PBE gives cubic Sr2CrOsO6 a cell volume per atom of 12.1 A^3/atom.
r2SCAN gives MnRh2S4 (Fd-3m, no. 227) a cell volume per atom of 17.9 A^3/atom.
r2SCAN+U+rVV10 predicts that CdMnCl4 (Fdd2) has a cell volume per atom of 23.3 A^3/atom.
r2SCAN+U+rVV10 predicts that Fe2Br5F (C2/c, no. 15) has a cell volume per atom of 26.0 A^3/atom.